Calculated properties

Within DFT-r2SCAN, ordered Mg$_{0.5}$Zn$_{0.5}$Se in Pna2$_1$ is found to have an enthalpy of formation of -1.1 eV atom⁻¹. ordered Mo$_{0.5}$W$_{0.5}$O$_2$ in P$\bar{4}$2$_1$m was studied in DFT-PBEsol, where its enthalpy of formation equals -2.0 eV atom⁻¹.